{"formula": "SrScNpO6", "sg": "P-31c", "xc": "r2SCAN + SOC", "r2SCAN band gap with spin-orbit coupling [eV]": 1.20}
{"formula": "PdPt₃Ga₄", "sg": "R3, rhombohedral", "xc": "DFT-r2SCAN", "reflectance (λ = 450 nm) [%]": 50, "reflectance (λ = 550 nm) [%]": 55, "reflectance (λ = 633 nm) [%]": 48, "reflectance (λ = 650 nm) [%]": 48}
{"formula": "Cs₂RbBi₂Br₉", "sg": "P321, trigonal", "xc": "r2SCAN+rVV10", "distance to the convex hull [meV atom⁻¹]": 10, "energy of cohesion [eV atom⁻¹]": 2.88, "ρ [g/cc]": 4.70, "ΔEf with SOC [eV atom⁻¹]": -1.347}
{"formula": "RbPrS₂", "sg": "R3̄m, rhombohedral", "xc": "r2SCAN+rVV10", "effective mass of conduction electrons within the a–b plane [m0]": 0.51, "effective mass of electrons along the crystallographic c axis [m0]": 0.71}
{"formula": "RbCdIn₆", "sg": "P4/mmm, tetragonal", "xc": "DFT-r2SCAN", "principal component of the electric field gradient at the rubidium site [×10²¹ V/m²]": 0.32, "asymmetry parameter of the electric field gradient at Rb": 0.00, "magnitude of CQ(Rb) [MHz]": 1.04, "frequency of the uppermost Rb NQR line [MHz]": 0.522, "principal component of the electric field gradient at the cadmium site [×10²¹ V/m²]": 1.55, "asymmetry parameter of the electric field gradient at Cd": 0.00}
{"formula": "Sc₄NiAl₃", "sg": "P4/mmm, tetragonal", "xc": "DFT-r2SCAN", "unscreened plasma frequency [eV]": 3.38, "RMS Fermi velocity [×10⁵ m/s]": 4.52, "bulk resistivity × electron mean free path [×10⁻¹⁶ Ω m²]": 20.4, "lowest Drude plasma frequency [eV]": 3.07, "highest plasma frequency ωp in any direction [eV]": 3.53, "best-axis ρλ [×10⁻¹⁶ Ω m²]": 18.8}
{"formula": "YCu₂P₂", "sg": "P3̄m1, trigonal", "xc": "DFT-r2SCAN", "bulk modulus [GPa]": 111}
{"formula": "SrIrGa₂", "sg": "Cmcm, orthorhombic", "xc": "DFT-r2SCAN", "minimum iridium–gallium bond distance d_min [Å]": 2.56, "minimum strontium–iridium bond distance d_min [Å]": 3.07}
{"formula": "CoSeCl", "sg": "P3m1, trigonal", "xc": "r2SCAN+rVV10 shifted to the HSE06 gap", "refractive index perpendicular to the c axis at 589 nm": 3.18, "c-axis refractive index at 589 nm": 2.60}
{"formula": "Ag6ZnIn", "sg": "P4/mmm", "xc": "DFT-r2SCAN", "cell volume per atom [Å³/atom]": 17.4}
{"formula": "Rh2NiGe", "sg": "Fm-3m", "xc": "DFT-HSE06", "computed VBM–CBM gap [eV]": 0.00}
{"formula": "PaNCl", "sg": "Pmmn, orthorhombic", "xc": "r2SCAN+rVV10", "in-plane hole mass [m0]": 3.2, "valence-band density-of-states effective mass [m0]": 11, "effective density of states in the valence band at 300 K [per cm³]": 8.7e+20, "separation of the two highest valence bands in the VBM spin channel [eV]": 0.00, "absolute VBM↑–VBM↓ separation [eV]": 2.78}
{"formula": "CdBiSb", "sg": "P-1", "xc": "r2SCAN+rVV10", "imaginary part of the dielectric constant due to interband transitions at 0.5 eV": 36, "imaginary part of the dielectric constant due to interband transitions at 0.75 eV": 49, "imaginary part of the dielectric constant due to interband transitions at 1 eV": 41, "imaginary part of the dielectric constant due to interband transitions at 1.25 eV": 37, "imaginary part of the dielectric constant due to interband transitions at 1.5 eV": 36, "imaginary part of the dielectric constant due to interband transitions at 2 eV": 31}
{"formula": "Na₅AuCl₄", "sg": "I4/mmm, tetragonal", "xc": "r2SCAN + SOC", "spin splitting of the valence band [meV]": 0.00, "coefficient α of the SOC-induced valence-band spin splitting [eV Å]": 0.00, "conduction-band spin splitting Δc [meV]": 0.00, "SOC-induced spin-splitting parameter α (conduction band) [eV Å]": 0.00}
{"formula": "Tl₂Ce₂NpS₆", "sg": "C2/m, monoclinic", "xc": "r2SCAN+rVV10 shifted to the HSE06 gap", "refractive index n (λ → ∞)": 2.36, "high-frequency dielectric constant ε∞": 5.56, "refractive index at a wavelength of 589 nm": 3.53, "birefringence in the long-wavelength limit": 0.184, "refractive-index anisotropy at 589 nm": 1.524, "energy at which direct absorption first reaches 1 per micrometre [eV]": 2.10}
{"formula": "InZr₄Se₈", "sg": "R3̄m, rhombohedral", "xc": "r2SCAN+rVV10", "reflectance (λ = 450 nm) [%]": 32, "reflectance (λ = 550 nm) [%]": 44, "reflectance (λ = 633 nm) [%]": 35, "reflectance (λ = 650 nm) [%]": 35}
{"formula": "Ni5Ir", "sg": "Cm", "xc": "DFT-r2SCAN", "saturation magnetization [T]": 0.73, "Fermi-level spin polarization [%]": -63}
{"formula": "SrMn(PO₄)₂", "sg": "P3̄, trigonal", "xc": "r2SCAN+U shifted to the HSE06 gap", "refractive index n (λ → ∞)": 1.93, "high-frequency dielectric constant ε∞": 3.74, "refractive index at a wavelength of 589 nm": 2.02, "birefringence in the long-wavelength limit": 0.043, "refractive-index anisotropy at 589 nm": 0.052, "Abbe number": 14}
{"formula": "θ-CuGa₂", "xc": "DFT-r2SCAN", "unscreened plasma frequency [eV]": 7.95, "RMS Fermi velocity [×10⁵ m/s]": 12.6, "bulk resistivity × electron mean free path [×10⁻¹⁶ Ω m²]": 10.1, "lowest Drude plasma frequency [eV]": 6.59, "highest plasma frequency ωp in any direction [eV]": 8.55, "best-axis ρλ [×10⁻¹⁶ Ω m²]": 9.00}
{"formula": "Pd₄PtSn", "sg": "Cmmm, orthorhombic", "xc": "DFT-r2SCAN", "remark": "metallic, and in good metals electrons carry most of the heat", "ratio of bulk to shear moduli (K/G)": 3.74, "vl [km/s]": 4.36, "transverse sound velocity [km/s]": 1.94, "average elastic wave velocity vm [km/s]": 2.19, "Debye temperature [K]": 260, "κL,min [W/m·K]": 0.73}
{"formula": "Ca₇MgZn₂", "sg": "I4/mmm, tetragonal", "xc": "DFT-r2SCAN", "unscreened plasma frequency [eV]": 2.65, "RMS Fermi velocity [×10⁵ m/s]": 3.51, "bulk resistivity × electron mean free path [×10⁻¹⁶ Ω m²]": 27.6, "lowest Drude plasma frequency [eV]": 2.31, "highest plasma frequency ωp in any direction [eV]": 2.80, "best-axis ρλ [×10⁻¹⁶ Ω m²]": 24.1}
{"formula": "SmCuPb", "sg": "P63mc", "xc": "DFT-r2SCAN", "volume-normalized absorption cross section of a small nanosphere in water (400–700 nm) [μm²/μm³]": 13, "volume-normalized absorption cross section of a small nanosphere in water (700–1350 nm) [μm²/μm³]": 2.8}
{"formula": "BT4", "sg": "Pmmn, orthorhombic", "xc": "DFT-r2SCAN", "average Ba Bader charge [e]": 1.67, "average Ti Bader charge [e]": 2.33, "average O Bader charge [e]": -1.22}
{"formula": "TiNbAlC", "sg": "P-3m1", "xc": "DFT-r2SCAN", "position of the reflectivity dip [nm]": 530, "reflectance R(λ_dip) [%]": 42}